Calculated properties

monoclinic hafnium dioxide, point defect C_O, O site, CN = 4 (Hf), d_avg = 2.20 Å, M = 0 μB (q = 0), 1 μB (q = -1)
functional: DFT (r2SCAN)
remark: one charge is never the lowest (negative U); the spin is unsure; a lower electronic state was found; such values missed their lab check
relaxation energy in charge state 0, from the equilibrium geometry of charge state -1: 1.66 eV

regular Hf-O bond near the interface of amorphous HfO2 on monolayer MoS2, 2.1 Å into the amorphous HfO2 from interface 1, total charge 0, reaction: Hf-O + H2 → Hf-H + H-O
functional: RPBE
remark: one path at one site in one model; not checked against measurements
activation barrier in the forward direction: 0.52 eV
reverse energy barrier: 0.11 eV
reaction energy (negative = exothermic): 0.41 eV

gas-phase dissociative ionization e⁻ + BH(OMe) → BH + OCH3⁺ (rearranged) + 2 e⁻
functional: ωB97M-V//ωB97X-D3(BJ)
remark: not checked against measurements
thermochemical threshold E_th(0 K): 12.17 eV

zinc blende gallium(III) arsenide, point defect Pt_Ga, net magnetization 0 μB (q = -1), 1 μB (q = -2)
functional: hybrid DFT (HSE06)
remark: the spin is unsure; a lower electronic state was found; such values missed their lab check
relaxation energy in charge state -1, from the equilibrium geometry of charge state -2: 0.25 eV
dimensionless Huang–Rhys coupling constant S for the defect relaxing in charge state -1 from its charge -2 geometry: 24
effective vibrational energy ħΩ of the charge -1 state along the -1/-2 configuration coordinate: 10 meV
relaxation energy in charge state -2, from the equilibrium geometry of charge state -1: 0.18 eV
dimensionless Huang–Rhys coupling constant S for the defect relaxing in charge state -2 from its charge -1 geometry: 22
effective vibrational energy ħΩ of the charge -2 state along the -1/-2 configuration coordinate: 7 meV

amorphous Al2O3 surface at a coverage of 7.2 F atoms per nm², S atom (bonded to 2 H, and to Al of the surface; donating an H bond to F) of intact adsorbed H2S, adsorbed at a surface density of 0.90 × 10¹⁴ per cm²
functional: r2SCAN on r2SCAN+rVV10 geometries
remark: one small patch, and a learned potential made the glass; the surface is metastable, as it has a lower form; a bond of the surface opens
initial-state Bader charge of S (no core hole): -0.13 e
Bader charge of S with the core hole (hole charge included): -0.11 e
number of electrons gained by the adsorbate on core-hole formation from Bader analysis, which overestimates the charge transfer: 0.16

InGaZnO4 (indium gallium zinc oxide) (P2/m), V_O–V_In center, Ga and Zn ordered in rows, charge 0, spin 1/2, on the In site with 6 O at a mean 2.19 Å and the O site with 3 In and 1 Zn at a mean 2.12 Å, about Cs symmetry, nucleus: In with 6 O at 2.15 to 2.21 Å, 3.82 Å from the atom with the most spin
functional: hybrid DFT (HSE06)
e²Qq/h of ¹¹⁵In: 146 MHz
nuclear quadrupole coupling asymmetry η: 0.82
N↑ − N↓ in the atom's Voronoi cell: 0.000 electrons

beta-gallia (C2/m), point defect Er_Ga, Wyckoff letter i, multiplicity 4, first shell of 6 O, mean neighbour distance 2.00 Å, atoms exchanged with the pure elements
functional: rev-vdW-DF2 with HSE06 band edges
remark: the guest's 4f shell is frozen; not checked against measurements
E_form (E_F at midgap): -3.19 eV
stable charge state q at midgap E_F: 0.00 e

gaseous Ir(OH)⁺, quartet, cation of: hydroxoiridium
functional: ωB97X-D3(BJ)
zero-point energy correction: 0.333 eV

gas-phase reaction Rh(C5Me5)(CO)2 → Rh(C5Me5)(CO) + CO
functional: CCSD(T)//PBE0-D3(BJ)
remark: not checked against measurements; a ground state's spin is unsure
bond dissociation enthalpy (BDE) at 298 K: 221.9 kJ/mol

monoclinic (P21/c) Hf0.5Zr0.5O2 with Ge on 6.25% of the cation sites, clamped to the polar phase's (111) plane at -2% biaxial strain, in its own lowest orientation, one quasi-random Hf15Zr15Ge2O64 cell
functional: DFT-PBEsol
remark: not checked against measurements; the monoclinic phase is strongly distorted
smallest pseudocubic lattice constant: 5.030 Å
pseudocubic lattice parameter b_pc, with a_pc ≤ b_pc ≤ c_pc: 5.134 Å
longest edge of the pseudocubic cell: 5.344 Å

aqueous cleavage of the Si-O bond of Si(OH)2-O in the ring Si(OH)2O(Si(OH)2O) (a cluster model of strained SiO2) by OH⁻, extra explicit waters: 3, etchant: 1 M, mechanism: associative
functional: ωB97M-V/C-PCM//B3LYP-D4
remark: this method missed its lab check
complexation free energy at 25 °C (reactant complex minus separated reactants): -41.1 kJ/mol
ΔG_TS1 vs. isolated reactants (Si–O bond making plus 2 H transfers, T = 25 °C): -0.4 kJ/mol
Gibbs free energy of the intermediate (adduct) relative to the separated reactants at 25 °C: -68.4 kJ/mol
Gibbs free energy of TS2 (Si–O bond cleavage) relative to the separated reactants at 25 °C: -65.8 kJ/mol
Gibbs free energy change from the separated reactants to the product complex at 25 °C: -116.7 kJ/mol

the Σ3 (11-1)/(-1-15)[1-10] asymmetric tilt grain boundary in bcc W
functional: RPBE
remark: the same calculation in r2SCAN missed its lab check
GBE (grain boundary energy): 1.235 J m⁻²

substitutional N at the O site in a-InGaZnO with In:Ga:Zn = 3:2:1, on a host O site, original nearest neighbours Ga (1.98 Å), Ga (2.11 Å), In (2.12 Å) and In (2.19 Å)
functional: HSE06 (relaxed in HSE06)
remark: a learned potential made the glass; not checked against measurements, and a related check on crystals missed; one site in one model
O-vacancy filling reaction energy vs. ½N2 (q_empty = 0, q_filled = -1, E_F at CBM, favorable below zero): 0.38 eV

amorphous In-Ga-O with In:Ga = 2:1, O atom (bonded to 3 In and 1 Ga; 2.99 Å from the defect) at an O vacancy (charge 0; the missing O was bonded to 4 In; nearest metals In at 1.9 Å, In at 2.1 Å, In at 2.2 Å, In at 2.6 Å and In at 3.6 Å)
functional: HSE06 on r2SCAN geometries
remark: such values missed their lab check; a learned potential made the glass; it may ionize in a larger cell
oxygen-17 quadrupolar coupling C_Q: 2.07 MHz

gas-phase reaction Mo(CO)5 + Si(OH)(OSiH3)3 → MoH(OSi(OSiH3)3)(CO)5, second reactant: a molecular model of a lone silanol; surface modeled: silica
functional: ωB97X-D3(BJ)
remark: the product's new H bridges the metal and a ligand's carbon
r(H···O) in the product (cleaved bond): 2.59 Å
MBO(H···O) for the cleaved bond in the product: 0.02
distance between the newly bonded Mo and H atoms in the product: 1.79 Å
Mayer bond order of the product's new molybdenum–hydrogen bond: 0.53
distance between the newly bonded Mo and O atoms in the product: 2.08 Å
Mayer bond order of the product's new molybdenum–oxygen bond: 0.58

amorphous In-Ga-Zn oxide (In:Ga:Zn = 4:1:1), O atom (bonded to 1 In, 1 Ga and 2 Zn; 2.82 Å from the defect) at an O vacancy holding one H (charge -1; as H on metal; the missing O was bonded to 2 In, 1 Ga and 1 Zn; nearest metals Zn at 1.8 Å, In at 1.8 Å, Zn at 2.5 Å, In at 2.7 Å and In at 3.5 Å)
functional: DFT (r2SCAN)
remark: not checked against measurements; a learned potential made the glass; it may ionize in a larger cell; metals trap two of the electrons, and in HSE06 such forms are almost never as stable as charge +1; without the cell's charged background, about 0.2 eV higher per unit of positive charge; with the core hole its sign may differ
O 1s binding energy shift without final-state effects, relative to the O average in the defect-free film: -0.16 eV
O 1s binding energy shift in the initial-state approximation, relative to the same atom without the defect: -0.04 eV

clean silicon (001) 2×1 surface with one antimony atom in the nearest like top-layer site not bonded to the site, reaction SiH3CH3(g) → SiH2CH3* + H* (dissociative adsorption) at the two atoms of one dimer (bare Si and bare Si), A = 2.36 nm² per surface cell
functional: transition-state theory on r2SCAN+rVV10
remark: this method missed its lab check on barriers
log10 k_ads→TS (k in s⁻¹) at 800 °C: 10.7
log10 k_ads→TS (k in s⁻¹) at 1000 °C: 10.9

WSi2 (tungsten silicide) (I4/mmm), vacancy-mediated Co diffusion, Si-site substitutional–vacancy pair, vacancy also on the Si site
functional: PBEsol on r2SCAN geometries
remark: not checked against measurements; may not be converged with the cell's size; the lone guest isn't fully relaxed
vacancy–solute binding energy, positive for attraction: -0.15 eV

CuAu-I ordered In0.5Ga0.5As (P-4m2), point defect Ti_Ga, ordered alloy, lowest-energy configuration for each charge state
functional: hybrid DFT (HSE06)
remark: not checked against measurements
(+/0) donor level above the valence band: 0.20 eV
shift per unit pressure of the (+1/0) defect level measured from the valence band edge, E_T − E_V: 5 meV/GPa
pressure coefficient of the energy separation from the (+1/0) level up to the CBM: 99 meV/GPa

rutile (titania), point defect Zr_Ti
functional: r2SCAN with HSE06 band edges
sole stable charge state: 0.00 e

gas-phase reaction N2H4 → 2 NH2
functional: a collision-limit estimate on CCSD(T)//PBE0-D3(BJ) with Lindemann falloff
remark: not checked against measurements
lg(k_upper / s⁻¹) at 300 °C, 100 Pa of N2: -10.7

dissociation of adsorbed BN into adsorbed B and N on Al-terminated Al3Ti(110)
functional: r2SCAN+rVV10//rev-vdW-DF2
remark: not checked against measurements; the surface itself rearranges
ΔE of reaction with adsorbates at infinite separation: 0.86 eV

SiHN(CH3)2* → SiN(CH3)2* + H* on the Si/Ti-terminated C54-TiSi2(131) surface (lattice parameters a < b < c)
functional: harmonic transition-state theory on r2SCAN+rVV10//rev-vdW-DF2
remark: the same calculation in rev-vdW-DF2 missed its lab check on barriers
log₁₀ of the forward rate constant k_f (s⁻¹) at 200 °C: 7.8
log₁₀ of the forward rate constant k_f (s⁻¹) at 300 °C: 8.8
log₁₀ of the forward rate constant k_f (s⁻¹) at 400 °C: 9.6
base-10 logarithm of the per-site reverse rate constant in s⁻¹ at 300 °C and unit coverages: 9.1

a-Si3N4 slab terminated by NH2 (4.3 nm⁻²) and NH (4.3 nm⁻²), reaction [C5H7O2]* + Hf(NMe2)4 → NMe2* + [C5H7O2]Hf(NMe2)3 (Hf(NMe2)4 = tetrakis(dimethylamido)hafnium) at a full inhibitor layer of acetylacetone (enol) (bound by Hacac + NH2* → C5H7O2* + NH3; 3.4 per nm²), less one molecule per cell,, 1.16 nm² slab cell, gas phase at 10 Pa
functional: transition-state theory on ωB97M-V//r2SCAN+rVV10
remark: not checked against measurements; from a constrained structure, not a true saddle; its edge-sharing tetrahedra may be unusually reactive; one patch of a glass that a learned potential made; the final products' energy is unknown; the slab has a lower form; with estimated vibrations
lg(r_net / s⁻¹) per site, competing pathways excluded, T = 150 °C: -40.9
lg(r_net / s⁻¹) per site, competing pathways excluded, T = 250 °C: -34.4
lg(r_net / s⁻¹) per site, competing pathways excluded, T = 350 °C: -29.9